* GaN, interstitial N, charge +2, spin 1/2, about C1 symmetry, nucleus: Ga with 4 N at 1.89 to 2.05 Å, 2.77 Å from the atom with the most spin: r2SCAN on HSE06 geometries (remark: the isotropic part lacks core polarization; in a test radical the isotropic part was over 25% off the all-electron value) isotropic ⁶⁹Ga hyperfine coupling a 96.7 MHz, axial ⁶⁹Ga hyperfine coupling b (A∥ = a + 2b) 22.2 MHz